Calculated properties

compound, space group, system, functional, remark, result
NbRh2Hg, I4/mmm, "+2% biaxial strain in the (001) plane, other dimensions held", SevenNet-l3i5 (machine-learned potential), doubtful: it relaxed to a cell whose proportions differ from the given one's by over 8%, "energy relative to the unstrained cell 14.13 meV/atom; mean in-plane stress, positive in tension 6.438 GPa"
MgCd2Be2Te5, I-4m2, +3.38% shear strain between [001] and [110], PET-OMat-S (machine-learned potential), -, energy relative to the unstrained cell 2.312 meV/atom; shear stress 0.712 GPa
15R-ZnS, -, uniaxial strain ∥ [11-20]: +3.6%, MACE-MPA-0 (machine-learned potential), -, "energy relative to the unstrained cell 6.506 meV/atom; uniaxial stress, positive in tension 2.835 GPa"
Cu2SiS3, No. 36, "+2% [100] uniaxial strain, lateral dimensions fixed", SG4, -, "energy relative to the unstrained cell 2.696 meV/atom; uniaxial stress, positive in tension 2.751 GPa"